Computed values

PBEsol run on Cd4MgZn3Te8 (I-4m2) finished: volume = 31.4 Å³ per atom
PBEsol run on InAgRb2Br5Cl (#107) (remark: doubtful: the cell and its end members may not have kept one structure) finished: energy of mixing from Rb2AgInBr6 and Rb2AgInCl6 in the Fm-3m structure = 2.177 meV/atom
PBE run on (10-10)-oriented In3Pd2 surface (#164), thickness t = 8.0 Å finished: theoretical band gap = 0.00 eV
optB88-vdW run on ordered Sn0.75Si0.25O2 (#10) finished: theoretical band gap = 0.90 eV
revPBE run on Ba2AlTaO6 (Fm-3m) finished: volume = 13.2 Å³ per atom
PBEsol run on SnWO5 (Cm) (remark: doubtful) finished: hole mass (harmonic mean over directions) = 5.487 m_e
HSE03 run on titanium orthosilicate (TiSiO4) (#65) finished: theoretical smallest direct gap = 2.365 eV
vdW-DF-cx run on Sn3PbO8 (#65), neutral Sn monovacancy (VSn) (site 1 of 2), 24 atoms per supercell, pure elements as reference finished: defect formation energy = 11.57 eV
r2SCAN run on chalcopyrite CuInSe2 (I-42d), Zn substituting for In, 1 in 8 finished: substitution energy = 0.10 eV
r2SCAN run on Ta4GeC3 (#215), neutral Ta monovacancy (VTa), 64-atom host supercell finished: mean outward shift of the defect site's first shell of neighbours = 0.195 Å, largest shift of a host atom = 0.363 Å
LDA run on CdZn6O7 (C2/m), N substituting for O (site 1 of 4), 14.3% N (remark: doubtful) finished: net spin moment of the cell = 0.402 μB, largest spin moment on one atom = 0.092 μB
PBEsol run on (110)-oriented Heusler SnNi2Li surface, thickness t = 10.6 Å finished: theoretical band gap = 0.00 eV
r2SCAN run on GeSnSSe (R3m), (11-20) surface, 4.0 Å film finished: ionization potential = 5.04 eV
MACE-MPA-0 (machine-learned potential) run on Ga2Co6NbHfTa2 (#156) finished: shear modulus (Hill average) = 62.30 GPa, Young's modulus (Hill average) = 167.3 GPa, highest zone-centre vibration of the computed cell = 298.7 cm⁻¹, energy of mixing from TaNbCo3Ga and TaHfCo3Ga in the P-6m2 structure = -0.158 meV/atom
PBEsol run on (0001)-oriented hcp copper surface, thickness t = 16.6 Å finished: mean distance to the nearest neighbour = 2.514 Å, distance between the film's outermost nuclei = 14.50 Å, shortest distance between two atoms = 2.514 Å
LDA run on Mo2SSe3 (P3m1), neutral Li interstitial, 24-atom cell finished: theoretical widest gap near the Fermi level = 0.650 eV, theoretical gap between filled and empty levels = 0.000 eV
rev-vdW-DF2 run on ZrSSe (#164) finished: volume = 24.0 Å³ per atom
MACE-MPA-0 (machine-learned potential) run on Sc4Se3Te3, neutral Te-on-Se antisite (6-fold site) in a sheet, 20-atom cell, from the pure elements finished: defect formation energy = 0.81 eV
PET-OMAD-S (machine-learned potential) run on ScSiGeNbTe8 (#8) finished: bulk modulus = 31 GPa
PW91 run on MnLi3O2F2 (#65), Pt substitutional on Mn (PtMn), on 1 of 4 sublattice sites finished: net spin moment of the cell = 3 μB, largest spin moment on one atom = 3.443 μB
PBEsol run on anti-CdI2-type CTa2 finished: lattice constant a = 3.097 Å, lattice constant c = 4.923 Å [experiment: a = 3.1, c = 4.94 Å (CdI2 type (C6))]
PBEsol run on ordered AlSb0.25As0.75 (#111), Si substitutional on Al (SiAl), doped with 3.12% silicon and biaxially strained by +1.5% in the (001) plane finished: lattice constant a = 5.891 Å, lattice constant c = 5.679 Å, mean distance from the doped site to its 4 nearest neighbours = 2.470 Å, change in volume per atom = -0.359 %
PBEsol run on Ta3Mo3N4 (P4mm), (110) surface, 8.5 Å film finished: density of states within about 0.2 eV of the Fermi level = 0.576 states/eV per atom
WC run on (110)-oriented ordered Ge0.75Sn0.25 surface (#12), 11.9 Å thick hydrogen-passivated film finished: electron affinity = 3.86 eV